[r2SCAN meta-GGA] Zr5Pb3Sn [P63/mcm]: Zr–Sn nearest-neighbor distance = 2.90 Å, Zr–Pb nearest-neighbor distance = 3.00 Å, nearest-neighbour Zr–Zr distance = 3.01 Å
[r2SCAN meta-GGA] CaLaCo4B4 [P4/mmm]: Co–B nearest-neighbor distance = 1.95 Å, Ca–B nearest-neighbor distance = 3.01 Å, La–B nearest-neighbor distance = 3.07 Å
[r2SCAN meta-GGA] Ti2Co21B6 [Fm-3m]: Co–B nearest-neighbor distance = 2.06 Å, nearest-neighbour Co–Co distance = 2.31 Å, Ti–Co nearest-neighbor distance = 2.39 Å
[r2SCAN meta-GGA] HfZr2In3 [Cmmm]: Hf–Zr nearest-neighbor distance = 3.12 Å, Zr–In nearest-neighbor distance = 3.12 Å, nearest-neighbour In–In distance = 3.13 Å